First-principles data

* Hf5Zn2Al (space group Fmmm): PBEsol (remark: doubtful: it relaxed to a cell whose proportions differ from the given one's by over 8%) atomic volume 19 Å3/atom
* MoTlO4 (space group Cmmm): MACE-MPA-0 (machine-learned potential) atomic volume 13 Å3/atom
* CsK2I3 (space group I4/mmm): HSE06 atomic volume 51 Å3/atom
* ordered Mg0.5Zn0.5Si0.5Ge0.5O3 (space group Cm): vdW-DF2 atomic volume 10 Å3/atom
* Ba8Ga3FeSe4 (space group Cm): PBEsol atomic volume 35 Å3/atom
* Ba3Zr2PbO9 (space group P-3m1): mBEEF atomic volume 15 Å3/atom
* VWIrRh5 (space group Amm2): PBEsol atomic volume 14 Å3/atom
* Fe3Pt4Ni4 (space group Immm): PBEsol atomic volume 13 Å3/atom